{"compound": "PtCrSe4", "system": "isolated sheet", "method": "PET-OMat-S (machine-learned potential)", "remark": "doubtful: the cell and its end members may not have kept one structure", "alloy formation energy referenced to the corresponding CrSe2 and PtSe2 sheets [meV per atom]": 41.85}